Formula, Symmetry, Theory, Formation energy [eV per atom]
Ti9Ni7Ge8, "Pm, #6", r2SCAN, -0.66
Ti4Nb2SnB10S2, "P-6m2, #187", r2SCAN, -0.98
HfTi5C4N2, P3m1, r2SCAN, -1.32
MgZnGa2Al2Te2Se6, "P-3m1, #164", r2SCAN+rVV10, -0.82
Th2AlC, "P63/mmc, #194", r2SCAN, -0.23
CdPdF6, "R-3, #148", r2SCAN+rVV10, -1.90
Zr4Co7Ga, Amm2, r2SCAN, -0.26
TaPd10Cu4, "C2/m, #12", r2SCAN, -0.14
NaSrMoReO8, "I-4, #82", HSE06, -2.16
Ni2VPb, "Pmmn, #59", r2SCAN, 0.06
CsPt2Se3, "R-3m, #166", r2SCAN+rVV10, -0.76
HgMoTe2, "P63/mmc, #194", r2SCAN+rVV10, -0.20
Co2PtGe4As2, "P21/c, #14", r2SCAN, -0.17
LiGdHg30Se8S24, "Cm, #8", r2SCAN+rVV10, -0.30
Tl16La7UCl40, "Cm, #8", r2SCAN+rVV10, -2.03
LiRuAl2, Fm-3m, r2SCAN, -0.51